DFT results

crystal & space group & system & method & work function φ [eV] \\
\hline
IrRhCoAl3 & P4mm & (110) surface, 8.3 Å film & r²SCAN+rVV10 & 4.99 \\
(11-20)-oriented rhombohedral NiPt2Ge4 surface & R-3m & t_film = 7.8 Å & DFT-PBEsol & 4.73 \\